DFT-PBEsol gives Ir at the Cr position in L12 Pt$_3$Cr (Pm-3m, cubic) (1 in every 8 substituted) (remark: doubtful) a substitution energy of 1.71 eV.
SevenNet-l3i5 (machine-learned potential) predicts that Ta substituting for Pd in L12 FePd3 (Pm-3m) (1 in 24) has a substitution energy of -0.72 eV.
DFT-HSE06 predicts that Se at the S position (site 1 of 3) in Ag$_3$AsS$_4$ (Pmn2$_1$, orthorhombic) (1 in every 16 substituted) has a substitution energy of 0.08 eV.
DFT (LDA) predicts that Bi at the Sb position (site 1 of 2) in In$_7$P$_2$As$_2$Sb$_3$ (I-4m2, tetragonal) (1 in every 6 substituted) (remark: doubtful: it includes the strain energy of another functional's geometry) has a substitution energy of 0.39 eV.
DFT-HSE06 predicts that Cu at the Ge position in Ga$_3$CoSc$_3$Ge$_2$ (P31m, trigonal) (1 in every 6 substituted) (remark: doubtful: it includes the strain energy of another functional's geometry) has a substitution energy of 0.62 eV.
DFT-HSE06 gives vanadium at the Nb position in NbOI$_3$ (C2, monoclinic) (1 in every 6 substituted) (remark: doubtful: it includes the strain energy of another functional's geometry) a substitution energy of 1.22 eV.
SG4 gives Te at the Se position (next to 3 Cd and 3 Mg) in Cd$_2$MgSSe$_2$ (P3m1, trigonal) (1 in every 18 substituted) (remark: doubtful: it includes the strain energy of another functional's geometry) a substitution energy of 0.89 eV.
DFT-PBEsol gives Ga at the Al position in Al$_2$ZnW (I4/mmm, tetragonal) (1 in every 18 substituted) a substitution energy of 0.22 eV.
DFT-PBEsol gives Pb at the Au position in AuAgBaS$_2$ (C2/m, monoclinic) (1 in every 6 substituted) a substitution energy of 0.76 eV.
optB86b-vdW gives Bi at the Ru position in WC-type RuB (1 in every 18 substituted) (remark: doubtful: it includes the strain energy of another functional's geometry) a substitution energy of 6.53 eV.
vdW-DF gives Nb at the Ga position in MAX-phase GaV$_2$C (1 in every 8 substituted) (remark: doubtful: it includes the strain energy of another functional's geometry) a substitution energy of 0.59 eV.
BLYP gives Se at the Zn position in ZnSiO$_3$ ilmenite (1 in every 8 substituted) (remark: doubtful: it includes the strain energy of another functional's geometry) a substitution energy of 5.52 eV.
rVV10 predicts that Sb substituting for Te in Cu2CdSiS2Te2 (C2) (1 in 8) (remark: doubtful: it includes the strain energy of another functional's geometry) has a substitution energy of 0.89 eV.
DFT-PBEsol predicts that Hf at the Sb position in famatinite Cu$_3$SbS$_4$ (1 in every 4 substituted) has a substitution energy of -3.35 eV.
DFT-r2SCAN predicts that Y at the Mg position in Al$_2$MgO$_4$ spinel (1 in every 8 substituted) has a substitution energy of 3.18 eV.
optB86b-vdW predicts that Sb at the Cu position in chalcopyrite AlCuS$_2$ (1 in every 10 substituted) (remark: doubtful: it includes the strain energy of another functional's geometry) has a substitution energy of 3.05 eV.
PET-OMAD-S (machine-learned potential) gives Sr at the La position in InNi$_2$La (P6$_3$/mmc, hexagonal) (1 in every 8 substituted) a substitution energy of 0.69 eV.
AM05 gives Si at the C position in Nb$_2$C (P-3m1, trigonal) (1 in every 9 substituted) (remark: doubtful: it includes the strain energy of another functional's geometry) a substitution energy of 3.01 eV.
r2SCAN+rVV10 predicts that Pb at the In position (site 2 of 7) in In$_7$P$_6$As (R3m, rhombohedral) (1 in every 21 substituted) (remark: doubtful: it includes the strain energy of another functional's geometry) has a substitution energy of 1.64 eV.
DFT-PBEsol gives Mo at the W position in WBa$_2$O$_5$ (Pnma, orthorhombic) (1 in every 4 substituted) a substitution energy of 0.94 eV.
SG4 predicts that Bi substituting for Sn (site 3 of 3) in Ni5Sn7 (I4mm) (1 in 21) (remark: doubtful: it includes the strain energy of another functional's geometry) has a substitution energy of 0.92 eV.
DFT-PBEsol predicts that N at the O position (site 5 of 5) in Li$_4$TeO$_5$ (P-1, triclinic) (1 in every 20 substituted) has a substitution energy of 5.16 eV.
DFT-r2SCAN predicts that Cu at the Pd position (next to 7 Ga, 1 Hf and 6 Pd) in Ga$_2$Pd$_3$Hf (P-3m1, trigonal) (1 in every 18 substituted) has a substitution energy of 1.20 eV.
DFT-HSE06 gives Hg substituting for Cu in Cu2CoSnSe4 (I-42m) (1 in 8) (remark: doubtful: it includes the strain energy of another functional's geometry) a substitution energy of 1.07 eV.